[RPBE] interstitial O solute at the asymmetric Σ75 CSL boundary (3 -4 0)/(2 -11 10) (misorientation angle 52.2°) in CsCl-structure RuAl, site ranked 90 of 127 from the most stable by a learned potential, 0.75 solute atoms per nm² (remark: not checked against measurements): segregation energy E_seg referenced to the lowest-energy site in bulk RuAl (negative = favorable) = 0.10 eV
[DFT (PBEsol)] theta-Al2Cu, substitutional vanadium impurity at the Al site (remark: not checked against measurements): ΔE_f at a hydrostatic volume change ΔV/V_0 = +1.5% = 40 meV, ΔE^f (σ ∥ [100], ε = -1%) = -9 meV, ΔE^f (σ ∥ [100], ε = +1%) = 2 meV